First-principles data

Within LDA, Cd1 Pb1 Se2 Sn2 Te2 in Pmmm, no. 47 is found to have a computed band gap of 0.0 eV.

Within r²SCAN, Ge6 Nb1 V1 Zr1 in P2, no. 3 is found to have a mean distance from Zr to its 10 nearest neighbours of 2.825 Å and a mean distance from Nb to its 10 nearest neighbours of 2.807 Å.

Within PBEsol+DMFT, Fe4 Mo1 in I4/mmm, no. 139 is found to have a largest lasting moment of a d shell in the paramagnet of 1.969 μB and a largest instantaneous moment of a d shell of 2.455 μB.

A neutral In vacancy in NbAgIn2 in P4/mmm (32-atom cell, from the pure elements) was studied in PBEsol, where its formation energy equals 1.6 eV.

Within r²SCAN+rVV10, a neutral missing bismuth atom (7-fold site) in Bi2 Mn1 Te4 in P-1, no. 2 (vs. pure elements, 28 atoms/cell) (remark: not the ground state; doubtful: it includes the strain energy of another functional's geometry) is found to have a formation energy of 1.9 eV.

Within HSE12s, the (100) surface of CsCaBr3 in Cmcm (4.3 Å film) is found to have a computed smallest direct gap of 5.431 eV.

Within PBEsol, the ordered FeGa0.2Al0.8 (110) surface in P4/mmm, no. 123 (4.0 Å thick film) is found to have a mean distance to the nearest neighbour of 2.527 Å, a distance between the film's outermost nuclei of 2.831 Å and a shortest distance between two atoms of 2.504 Å.

A lead-on-antimony substitution in Al2 Sb1 Zr5 in Fmmm, no. 69 (substitution level 1/4) was studied in r²SCAN, where its lattice constant a equals 10.40 Å, its lattice constant b equals 10.40 Å, its lattice constant c equals 12.60 Å, its mean distance from the doped site to its 10 nearest neighbours equals 3.075 Å and its change in volume per atom equals 0.527 %.

Within PBEsol, a copper-on-palladium substitution in Co3 Ni4 Pd1 in Pmm2, no. 25 (substitution level 1/4) is found to have a density of states within about 0.4 eV of the Fermi level of 1.187 states/eV per atom, a spin polarisation near the Fermi level of -65.04 %, a net spin moment of the cell of 31.36 μB and a largest spin moment on one atom of 1.786 μB.

Ga1 Ni5 Se2 in I4/mmm, no. 139 was studied in optB86b-vdW, where its computed band gap equals 0.0 eV.

Within HSE06, the O2 Sr1 (001) surface in Immm, no. 71 (9.7 Å thick film) is found to have an electron affinity of 0.7 eV.

the ordered Cd0.4Hg0.4Zn0.2S (010) surface in Cm, no. 8 (8.1 Å thick film) was studied in SOGGA (remark: doubtful: it includes the strain energy of another functional's geometry), where its surface energy equals 0.3 J/m².

A sulfur-on-oxygen substitution (next to 4 Y) in Mo1 O12 Y6 in R-3, no. 148 (substitution level 1/36) was studied in r²SCAN, where its substitution energy equals 4.7 eV.

Within PBEsol+DMFT, As substituting for Fe in FeSi2 in P4/mmm (1 in 8) is found to have a largest lasting moment of a d shell in the paramagnet of 0.500 μB and a largest instantaneous moment of a d shell of 1.654 μB.

Within vdW-DF3-opt1, a neutral missing tungsten atom (site 2 of 2) in Nb1 S6 Se2 W3 in P-6m2, no. 187 (vs. pure elements, 36 atoms/cell) (remark: doubtful: it includes the strain energy of another functional's geometry) is found to have a formation energy of 5.7 eV.

Within PBEsol, PbSnSe3 in C2 is found to have a density of states within about 0.4 eV of the Fermi level of 0.257 states/eV per atom.

rhombohedral double perovskite Ba2LaIrO6 was studied in HSEsol, where its density of states within about 0.4 eV of the Fermi level equals 0.018 states/eV per atom and its largest spin moment on one atom equals 1.063 μB.

A neutral Mg vacancy in Ba2Mg3Ag in R-3m (24-atom cell) was studied in sX-LDA, where its density of states within about 0.4 eV of the Fermi level equals 0.794 states/eV per atom.

Within LAK, C substituting for N (next to 3 V and 3 Zr) in ZrTiVN3 in P3m1 (16.7% C) is found to have a density of states within about 0.4 eV of the Fermi level of 0.465 states/eV per atom.

Within r²SCAN, the (110) surface of CrNi5 in P4/mmm (8.6 Å film) is found to have a mean distance to the nearest neighbour of 2.434 Å, a distance between the film's outermost nuclei of 7.938 Å and a shortest distance between two atoms of 2.408 Å.

Within HSE06, the (10-11) surface of In2Te3 in R-3c (9.2 Å film) (remark: doubtful: it includes the strain energy of another functional's geometry) is found to have a surface energy of 0.0 J/m².

Within r²SCAN+rVV10, a gold-on-chromium substitution (4-fold site) in C6 Cr23 in Fm-3m, no. 225 (substitution level 1/23) is found to have a substitution energy of 0.9 eV.

Within PET-OMAD-S (machine-learned potential), a neutral missing hafnium atom (site 2 of 2) in ordered Hf0.8Zr0.2C in I4/mmm, no. 139 (vs. pure elements, 50 atoms/cell) is found to have a formation energy of 9.2 eV.

Within r²SCAN, ordered HfPtZn0.25Cd0.75 in P-1, no. 2 is found to have a formation energy of -0.8 eV per atom.